Calculated properties

- reaction Ir(hfac)(CO)2* → Ir(hfac)(CO)* + CO* on Ir(211) precovered with 7.7 NH per nm², 1.82 nm² cell, hfac: hexafluoroacetylacetonate: harmonic transition-state theory on RPBE//rev-vdW-DF2 (remark: an adsorbed state may be short-lived; it may split as it lands; may be too fast, as any rise to the separated fragments isn't counted; the reactant is unbound in this method, so this means little) log₁₀ of the forward rate constant k_f (s⁻¹) at 200 °C 13.0, log₁₀ of the forward rate constant k_f (s⁻¹) at 300 °C 13.1, log₁₀ of the forward rate constant k_f (s⁻¹) at 400 °C 13.1
- cubic elemental iron in No. 229, cleavage through a sheet of Si on Fe sites in the (100) plane, Γ_Si = 3.22 nm⁻² (1 per 4 primitive 2D cells), cell charge q = 0, cleaved between atomic planes spaced by 1.39 Å: DFT-PBEsol cohesive stress at a rigid separation of 0.25 Å 27.4 GPa, cohesive stress at a rigid separation of 0.45 Å 37.0 GPa, cohesive stress at a rigid separation of 0.65 Å 39.2 GPa, cohesive stress at a rigid separation of 0.9 Å 35.0 GPa, cohesive stress at a rigid separation of 1.4 Å 20.1 GPa, cohesive stress at a rigid separation of 2.2 Å 8.88 GPa
- MoC in P-6m2, Os migration by the vacancy mechanism, on Mo's site, paired with a vacancy of Mo: RPBE on r2SCAN geometries (remark: the same calculation in r2SCAN missed its lab check) activation energy of diffusion at a fixed vacancy concentration 3.01 eV
- rock-salt magnesium monoxide, defect pair of B substituting for Mg and Ga substituting for Mg, charge +2, Cs symmetry, local vibrational mode: the highest of 4: DFT (r2SCAN) KE(defect B)/KE(mode) 0.74, proportion of the vibrational mode's kinetic energy carried by an O neighbour 1.41 Å away from the B of the defect (greater share of 2 such neighbours) 0.11, mode kinetic energy fraction on O at 1.41 Å from the defect B atom (lower value of 2 such neighbors) 0.11, tilt of the defect B atom's oscillation direction away from ⟨110⟩ 0 degrees
- bare wurtzite ZnO(10-10) surface, surface Zn atom (bonded to 3 O, and to Cl of the adsorbate; level with the adsorbate-free surface's top heavy atom) beside reacted BCl3 (split into BCl2 (on O and Zn) and Cl (on Zn)), areal coverage of 0.75 per square nanometer: PBEsol ΔSCF on r2SCAN+rVV10 geometries (remark: its lab check passed, but had no case like this; other products may be lower) Zn 2p3/2 CLS relative to the substrate component 0.29 eV
- La atom dissolved interstitially in amorphous Al3O3N, electron chemical potential at midgap: HSE06 on r2SCAN geometries (remark: not checked against measurements; a learned potential made the glass) thermodynamically stable charge state 3 e
- Cl-terminated Si0.5Ge0.5(100)-(2×1) (one Cl per dimer atom), one impact of a neutral 50 eV Ar atom, normal incidence, aimed 0.1 Å from the highest atom (Cl), path passing 0.10 Å from Cl 2.0 Å above the top and 0.75 Å from Ge at the top, slab at 0 K, depth below the host's highest atom (negative above): r2SCAN molecular dynamics (remark: one trajectory, not a mean) potential energy gained by the system at time 0.8 fs -0.01 eV, potential energy gained by the system at time 5 fs 0.07 eV, potential energy gained by the system at time 9.2 fs 1.06 eV, potential energy gained by the system at time 13.5 fs 7.47 eV, potential energy gained by the system at time 18.8 fs 26.58 eV, potential energy gained by the system at time 20 fs 25.56 eV
- 2H-aluminium nitride, defect pair of O substituting for N and O substituting for N, charge -2, C1 symmetry, atom: the defect's O with the shorter distance to its nearest Al, with 3 Al as neighbours: DFT (r2SCAN) largest wavenumber from the one-atom partial Hessian (rest of the lattice frozen) 794 cm^-1, middle principal Einstein frequency of the atom with the rest of the lattice held fixed 602 cm^-1, lowest vibrational wavenumber from the single-atom partial Hessian (all other atoms frozen) 277 cm^-1
- nonpolar orthorhombic Pbcn polymorph of Hf0.5Zr0.5O2 at cation fractions of 3.12% Ge and 3.12% Ce, relaxed lattice parameters and positions (zero stress), one Hf15Zr15GeCeO64 SQS, no configurational averaging: r2SCAN+rVV10 cell volume per cation 36.44 Å³
- β-gallium sesquioxide, defect pair of Li substituting for Ga and Ti substituting for Ga, charge +1, spin 1, on the Ga site with 4 O at a mean 1.84 Å and the Ga site with 6 O at a mean 2.00 Å, about C1 symmetry, nucleus: O with 2 Ga at 1.89 to 2.01 Å and 1 Li at 1.95 Å, 3.06 Å from the atom with the most spin: DD-PBE0 on HSE06 geometries isotropic hyperfine interaction with the oxygen-17 nucleus -31.9 MHz, A_dip(¹⁷O) (A∥ = A_iso + 2A_dip) -62.1 MHz, oxygen-17 quadrupole coupling constant (QCC) -12.1 MHz, spin density integrated over the atom's Voronoi cell 0.811 electrons
- monoclinic hafnium(IV) oxide, defect pair of Sn substituting for Hf and Ta substituting for Hf, in the q = -1 charge state: DFT (r2SCAN) (remark: such values missed their lab check, which had only other elements) Hf 4f XPS binding energy shift from the pristine host (initial-state approximation, one atom 3.2 Å away from the defect center) -0.06 eV, Hf 4f XPS binding energy shift from the pristine host (initial-state approximation, one atom 3.9 Å away from the defect center) -0.34 eV, Hf 4f XPS binding energy shift from the pristine host (initial-state approximation, one atom 4.1 Å away from the defect center) -0.34 eV, Hf 4f XPS binding energy shift from the pristine host (initial-state approximation, one atom 4.4 Å away from the defect center) -0.07 eV
- the gas-phase protolysis Zr(OH)F3 + H2O → Zr(OH)2F2 + HF: r2SCAN-D4//ωB97X-D3(BJ) (remark: the same calculation in ωB97M-V missed its lab check on transition metals' reaction enthalpies) reaction enthalpy ΔH_r (298 K) 50.9 kJ/mol
- α-quartz silicon(IV) oxide, defect pair of Hf substituting for Si and S substituting for O, charge -1, spin 1/2, about C1 symmetry, nucleus: Si with 3 O at 1.64 to 1.66 Å and 1 S at 2.06 Å, 3.03 Å from the atom with the most spin: hybrid DFT (HSE06) (remark: this charge is never the stable one; the isotropic part lacks core polarization) ²⁹Si principal hyperfine coupling constant (smallest in magnitude) -20.6 MHz, ²⁹Si A-tensor principal component of second-largest magnitude -21.7 MHz, ²⁹Si principal hyperfine coupling constant of largest magnitude -60.8 MHz
- cubic metallic silver in No. 225, free-standing 0.71 nm thick (111) film, thickness: 3 atomic layers, top-side adsorbate: ordered O at 6.9 atoms/nm², temperature: 300 K, transport direction: [1-21]: DFT (r2SCAN) (remark: not checked against measurements; magnetic here, unlike the bulk, perhaps spuriously) ballistic-limit G/W 5.39 G₀/nm, G_ballistic/A 0.587 ×10¹⁵ S/m², per-area ballistic conductance ratio (G/A)/(G/A)_bulk 0.676, conductivity relative to bulk at the same constant relaxation time 0.398, majority-spin fraction of the ballistic conductance 56 %, ballistic conductance relative to the clean film along the same crystal direction 0.644
- shorted metal-ferroelectric-metal structure of Pca2_1 Hf0.5Zr0.5O2(001) with Mo(110) as top and bottom electrodes, film of 8 cation layers, cation-ordered alloy, lattice-matched bcc Mo, sharp interfaces and one domain, cubic fluorite as the P = 0 reference, first metal plane of the top electrode made of Al, P up, toward the top interface: PBEsol on r2SCAN+rVV10 geometries (remark: not checked against measurements) out-of-plane E-field in the film (negative if depolarizing) -4.5 MV/cm
- amorphous In-Ga oxide (In:Ga = 1:1), In atom (with a share of the trapped electrons; neighbours O at 2.13, 2.19 and 2.28 Å; nearest metal Ga at 3.42 Å; 2.4 Å from the defect) at interstitial H (charge -1; as a hydroxyl; nearest metals In at 2.4 Å, Ga at 2.4 Å, Ga at 2.5 Å, Ga at 2.8 Å and Ga at 3.1 Å): HSE06 on r2SCAN geometries (remark: such values missed their lab check, which had only other elements; a learned potential made the glass; it may ionize in a larger cell; metals trap two of the electrons, and in HSE06 such forms are almost never as stable as charge +1) ¹¹⁵In NQCC (C_Q) -316 MHz, electric-field-gradient (EFG) asymmetry η 0.21
- amorphous In-Ga-Zn oxide (In:Ga:Zn = 2:1:2), O atom (bonded to 1 Ga and 2 Zn; 3.02 Å from the defect) at an O vacancy (charge +2; the missing O was bonded to 2 In and 1 Ga; nearest metals Ga at 2.0 Å, In at 2.4 Å, In at 2.4 Å, Zn at 3.1 Å and Ga at 3.3 Å): LAK on r2SCAN geometries (remark: such values missed their lab check; a learned potential made the glass) ¹⁷O C_Q 1.47 MHz
- amorphous HfO2 film on amorphous Al2O3, Hf atom (bonded to 6 O at 1.92 to 2.23 Å; 3.0 Å from the defect's centre; 5.9 Å into the amorphous HfO2 from the other interface) at interstitial H (charge +1; 4.7 Å into the amorphous HfO2 from the interface) in a stack: HSE06 ΔSCF (remark: atoms' shifts narrowly missed their lab check; one small model of the interface; the frozen core made Hf's shifts 21% too large in test molecules) Hf 4f binding energy shift relative to the average inside the defect-free amorphous HfO2 -0.17 eV
- hexagonal hafnium diboride in No. 191, Bi diffusion via vacancies, on the Hf sublattice, in a pair with one Hf vacancy: PBEsol on r2SCAN geometries (remark: the same calculation in r2SCAN missed its lab check; may not be converged with the cell's size; an upper bound) activation energy of diffusion at a fixed vacancy concentration 5.51 eV
- cubic gallium monoarsenide, defect pair of a Ga antisite on the As site and Si substituting for As, charge +1, spin 1, about Cs symmetry, nucleus: As with 4 Ga at 2.43 to 2.47 Å, 4.11 Å from the atom with the most spin, mean of 2 alike: PBEsol on HSE06 geometries (remark: the ground state is unsure; a mean over unlike nuclei or directions; not a gapped ground state in this method) ⁷⁵As nuclear quadrupole coupling constant 14.3 MHz, spin density integrated over the atom's Voronoi cell 0.047 electrons
- rhombohedral lanthanum aluminium oxide in No. 167, B substituting for La, growth conditions chosen to minimise the dopant's formation energy, chemical potentials of -5.25 eV (B) and -8.14 eV (La) referenced to the elements: r2SCAN with HSE06 band edges (remark: not checked against measurements) ΔE_f(q = -1) with the Fermi energy at the VBM 8.32 eV, ΔE_f(q = -2) with the Fermi energy at the VBM 13.10 eV
- an extra O atom in amorphous Ti35Si22N43, mean over cells, without zero-point energy: PBEsol on rescaled r2SCAN geometries (remark: not checked against measurements; a most stable site has a host atom moved to another place, and a lower one may have been missed; a site's energy may be too low, if the glass itself settled; a cell of the glass isn't fully settled; the settled glass's own saddles weren't calculated, which makes the barrier unsure; for H in metallic glasses such barriers are mostly above the measured ones; a learned potential made the glass) diffusion activation energy 2.29 eV
- the aqueous cleavage of the Si-N bond of SiF3-N(SiH3)2 (a cluster model of silicon nitride) by OH⁻, 4 further explicit waters, etchant at 1 mol/L, an alternative to the lowest path found, associative path: r2SCAN-D4/SMD//B3LYP-D4 (remark: this method missed its lab check; rough, as a constrained structure stands in for a saddle; ωB97M-V's Si-N barriers are far below those from measured etch rates) largest free energy barrier at 25 °C measured from the reactants or any preceding minimum 68.1 kJ/mol
- hydroxylated α-Al2O3(0001), with 15.3 bridging OH per nm², reaction O-GaEt2* + H2O → O-GaEt(OH)* + C2H6 (co-reactant's ligand exchange; following O-H* + GaEt3 → O-GaEt2* + C2H6; the grafted Ga is bonded to one O and one OH of the surface), 1.37 nm² cell: RPBE//r2SCAN+rVV10 (remark: r2SCAN+rVV10 missed its lab check on barriers) activation energy from the adsorbed state 0.95 eV, energy of the transition state with respect to the infinitely separated reactants 0.75 eV, backward activation energy from the adsorbed product complex 1.97 eV
- ZB indium monophosphide, defect pair of Se substituting for P and a vacant In site, charge -1, spin 1/2, about Cs symmetry, nucleus: In with 4 P at 2.53 to 2.60 Å, 6.39 Å from the atom with the most spin, mean of 2 alike: r2SCAN on HSE06 geometries spin density integrated over the atom's Voronoi cell 0.007 electrons
- Hf adatom on Ti(0001): DFT-PBEsol (remark: the same calculation in r2SCAN+rVV10 missed its lab check on metal adatoms; the program warned about an electronic state) adsorption energy relative to the free atom (negative = bound) -6.032 eV
- formation of [ScCl2]⁻ together with rearranged [NiPr2]⁺ by electron impact on ScCl2(NiPr2)(g): r2SCAN-D4//ωB97X-D3(BJ) (remark: not checked against measurements) thermochemical reaction threshold ΔE(0 K) 7.22 eV
- cleavage of SiHCl3* into SiHCl2* + Cl* on a NiSi2(111) slab terminated by Si and pre-covered by 1.7 PF3 per nm², surface cell area 1.15 nm²: optB88-vdW//rev-vdW-DF2 (remark: the same calculation in rev-vdW-DF2 missed its lab check on clean surfaces' barriers; DFT didn't follow the whole path) transition-state energy relative to the adsorbed reactant 0.45 eV, E_TS − E(gas-phase reactant) -0.14 eV
- step in which adsorbed MoCl5 and adsorbed SiI3 react to give adsorbed MoCl4 and adsorbed SiClI3 on Si-terminated Mo5Si3(110): harmonic transition-state theory on optB88-vdW//rev-vdW-DF2 (remark: the same calculation in rev-vdW-DF2 missed its lab check on barriers; the saddle has no imaginary mode on a rigid slab; further bonds break past the saddle) log10 of the forward rate constant in site⁻¹ s⁻¹ at 200 °C and unit coverages 2.5, log10 of the forward rate constant in site⁻¹ s⁻¹ at 300 °C and unit coverages 4.2, log10 of the forward rate constant in site⁻¹ s⁻¹ at 400 °C and unit coverages 5.4
- hexagonal titanium carbosilicide in No. 194, interstitial O atom, most stable site, O replaces C and kicks it off its lattice site, O bonded to 6 Ti, displaced C off-lattice: DFT (r2SCAN) q_Bader(O) -1.42 e, volume of the O atom's Bader basin 10.5 Å³
- reaction Al(N(CH3)2)Br2* → Al(N(CH3)2)Br* + Br* on Al-terminated D023-ZrAl3(110): optB88-vdW//rev-vdW-DF2 (remark: this method puts whole depositions too far uphill) reaction energy at infinite separation of the adsorbed species -0.06 eV
- gaseous SH(OEt), name: ethoxohydridosulfur: binary-encounter-Bethe (BEB) theory on G0W0 levels//ωB97X-D3(BJ) (remark: this method missed its lab check) peak electron-impact TICS 11.5 Å²